Computed values

SrSnVF6 (strontium tin vanadium fluoride) [No. 163] / hybrid DFT (HSE06) / calculated least direct gap 2.40 eV / calculated band gap with spin-orbit coupling 2.33 eV